According to r2SCAN+rVV10, the reaction PhCOOH → C7H5O2* + H* (by O-H scission, opening one of the surface's Si-N bonds; PhCOOH = benzoic acid) on NH2/NH-terminated amorphous Si3N4 (4.3 NH2/nm², 4.3 NH/nm²) (surface cell area 1.16 nm²) (remark: its edge-sharing tetrahedra may be unusually reactive; one patch of a glass that a learned potential made; the slab has a lower form) has an interatomic distance across the newly formed H–N bond in the relaxed product of 1.01 Å and an interatomic distance across the newly formed O–Si bond in the relaxed product of 1.72 Å.